Computed values

rhombohedral BTO, (0001)-plane biaxial strain: -2.4% | vdW-DF-cx | theoretical minimum direct energy gap 2.119 eV; vs experiment: unstrained BaTiO3 (tetragonal, P4mm): smallest direct gap 3.13 eV (single crystal, 298 K, from k^2 extrapolation, optical absorption edge)